Hf1 Se4 Zr1 (space group I4̄m2, tetragonal) by SevenNet-0+D3(BJ) (machine-learned potential) -> single-crystal elastic constant C44 15.01 GPa
pyrophanite (manganese(II) titanate) (space group R3̄, rhombohedral), -3% (0001) biaxial strain by r2SCAN -> lattice parameter a 4.969 angstrom, c lattice constant 14.62 angstrom, D_calc 4.807 g/cm³, average nearest-neighbor distance 1.905 angstrom, minimum distance from O to its nearest neighbors 1.866 angstrom, distance from O to its farthest first-shell neighbor 2.213 angstrom [experiment: unstrained MnTiO3 (pyrophanite, R-3): density = 4.54 g/cm³; unstrained MnTiO3 (pyrophanite, ilmenite type, R-3): a = 5.155, c = 14.18 Å (298 K, X-ray diffraction)]
Bi2 Co3 In2 (space group C2/m, monoclinic) by PBEsol -> cell volume per atom 18.4 A^3/atom
Co2 Fe1 Si1 (space group Fm3̄m, cubic) by r2SCAN (remark: doubtful) -> D(E) averaged from about 0.2 eV below to about 0.2 eV above EF 0.188 states/eV per atom, spin polarisation near the Fermi level 51.68 %
GaS, sheet, +6% uniaxial strain in its plane, at right angles to a shortest lattice vector by r2SCAN -> valence band maximum below the vacuum level 6.31 eV
Mo1 N2 W1 (space group P3m1, trigonal), +2% (0001) biaxial strain by r2SCAN -> calculated band gap Eg 0.00 eV
Al2 Ga3 P3 Sb2 (space group R3m, rhombohedral) by PET-OMat-S (machine-learned potential) -> heat of formation -0.27 eV atom⁻¹
In2 S1 Se1 (space group Pmn2₁, orthorhombic) by PBEsol -> static dielectric constant ε0 21.2